AuCs2F6K (space group No. 225), keeping the Cs2KCuF6 lattice
functional: HSE06
remark: doubtful: a missing or small moment may come from starting with too little spin, or none
electronic DOS in a window of about ±0.2 eV centered on the Fermi energy: 0.998 states/eV per atom

Al5Mo (space group No. 167)
functional: PBEsol+DMFT
largest persistent d-electron local moment in the paramagnet: 0.097 μ_B
maximum equal-time d-shell moment: 1.727 μ_B
ratio of the quasiparticle effective mass to the band mass: 1.052